First-principles data

GaCr$_{2}$Ge [#25] was studied in r²SCAN, where its E$_{form}$ equals -0.02 eV/atom.

Ba2CuNbO6 [Fm-3m] was studied in HSE, where its E$_{form}$ equals -2.31 eV/atom.